Compound; Symmetry; System; Functional; Remark; Result
Y2SnC (11-20) surface; P63/mmc, No. 194; thickness t = 5.4 Å; DFT-HSE06; -; theoretical energy gap 0.00 eV
CoCuIn3; P3m1; -; DFT-PBEsol; without LO-TO splitting; maximum zone-center phonon frequency (no LO-TO splitting) 210 cm^-1
HfSn2GeO8; P-4m2, No. 115; neutral point defect V_O (next to 1 Ge and 2 Sn), periodic cell with 24 atoms; DD-r2SCANH; -; "theoretical widest band gap in the vicinity of the Fermi level 3.066 eV; theoretical highest occupied to lowest unoccupied eigenvalue gap 3.066 eV"
Ru2NiB2; P4/mbm, No. 127; -; rev-vdW-DF2; -; average DOS within approximately ±0.4 eV of the Fermi level 0.651 states/eV per atom
FePd4Co4; C2/m; -; DFT-HSE06; -; theoretical energy gap 0.00 eV
D88 Ti5Si3; -; point defect Cu_Ti (15-fold site), 1 of 20 replaced; DFT-PBEsol; -; energy of substitution 1.90 eV
Ba2LaCu3O7; P4mm, No. 99; -; DFT-r2SCAN; -; average DOS within approximately ±0.4 eV of the Fermi level 0.339 states/eV per atom
Hf3Pd4Bi2Sb2; Fmm2, No. 42; neutral point defect V_Sb, periodic cell with 33 atoms; TM; -; theoretical highest occupied to lowest unoccupied eigenvalue gap 0.000 eV
WReS4; P-1; sheet, 1 layer; TM; -; ionization energy 5.73 eV
ErPd2Si2 (100) surface; I4/mmm, No. 139; thickness t = 4.1 Å; DFT-PBEsol; -; "average nearest-neighbour interatomic distance 2.476 Å; slab thickness between the outermost nuclei 2.342 Å; closest atom–atom distance 2.373 Å"
delta-Cr; -; point defect Na_Cr (12-fold site), 1 of 32 replaced; DFT-r2SCAN; -; "lattice parameter along the a axis 4.533 Å; ⟨d⟩ from the doped site to its 12 NNs 2.623 Å; lattice volume change on a per-atom basis 1.644 %"
Ca2AlO4; I4/mmm; neutral O vacancy (next to 2 Al), 35-atom cell; HSE12s; -; average DOS within approximately ±0.4 eV of the Fermi level 0.443 states/eV per atom
Zr4PtGa3; P4/mmm, No. 123; -; r2SCAN+D3(BJ)+SOC; -; theoretical energy gap 0.00 eV
NaTaBr6; C2/m, No. 12; sheet, 2-layer; SG4; -; theoretical lowest direct bandgap 2.008 eV
SnGe3Se3Te; Cm, No. 8; -; DFT-PBEsol; -; Θ_D (elastic) 234.7 K
TiVS4; I41md, No. 109; -; DFT (LDA); -; average DOS within approximately ±0.4 eV of the Fermi level 0.613 states/eV per atom
Ti3PtO; I4/mcm, No. 140; neutral point defect V_Ti (14-fold site), 40 atoms per supercell, pure elements as reference; SevenNet-l3i5 (machine-learned potential); -; energy of formation 1.12 eV
In5NP4; R3m; (11-20) surface, 8.1 Å film; DFT (LDA); -; ionization energy 5.47 eV
Hf3Co2Ge3; Cmcm, No. 63; -; DFT-r2SCAN; -; "crystal density 11.45 g/cc; average nearest-neighbour interatomic distance 2.495 Å; lattice parameter along the a axis 3.928 Å; b-axis lattice constant 9.713 Å; unit-cell parameter c 13.25 Å; mean separation ⟨d⟩ between germanium and its 9 closest neighbors 2.686 Å"
TiCoGeSi; Pmn21; (100) surface, 5.7 Å film; r2SCAN+rVV10; -; average DOS within approximately ±0.2 eV of the Fermi level 0.697 states/eV per atom
La2Sc; R32, No. 155; point defect Ca_La (next to 6 La and 6 Sc), 1 of 16 replaced; DFT-r2SCAN; -; average DOS within approximately ±0.4 eV of the Fermi level 1.511 states/eV per atom
Rb2RhF6 (11-20) surface; P-3m1, No. 164; thickness t = 8.8 Å; DFT-PBEsol; -; net magnetic moment μ 0.11 μ_B/atom
Sc3RuPd2 (101) surface; P4/mmm, No. 123; thickness t = 9.2 Å; DFT-PBEsol; -; average DOS within approximately ±0.2 eV of the Fermi level 0.646 states/eV per atom
TiNb2Ru3 (10-10) surface; P-3m1, No. 164; thickness t = 15.2 Å; r2SCAN+SOC; doubtful: the cells may differ in a second way, such as a distortion that only some of them made, so their differences needn't come from the stated change; electron work function 3.80 eV